DFT results

Q: What does r²SCAN+rVV10 give for a free-standing (011) film of 8 cation layers cut from polar orthorhombic (Pca21) Hf0.5Zr0.5O2 (polar axis c, Hf and Zr in alternate planes, at -1.5% biaxial strain, bare) (remark: not checked against measurements; it may have no barrier to the lower form; only metastable)?
A: The fraction of the bulk polar displacement present at the slab centre, along the bulk polar direction is 48 %, the abs. IP polar displacement, cations vs. anions, film center is 0.155 Å and the u_cation − u_anion at the slab center, projected on the normal pointing to the positive face is 0.057 Å.

Task: estimate the r²SCAN+rVV10 result for a polar o-phase (Pca21) HfO2 (010) film with 2 layers of metal ions and vacuum on both sides (polar axis c, with 2 × (O replaced by 2 F) on each face per 26 Å² cell) (remark: not checked against measurements; it may have no barrier to the lower form; only metastable).
Answer: fraction of the bulk polar displacement present at the slab centre, along the bulk polar direction 100 %, abs. IP polar displacement, cations vs. anions, film center 0.287 Å and mid-film cation–anion polar displacement (out-of-plane magnitude) 0.000 Å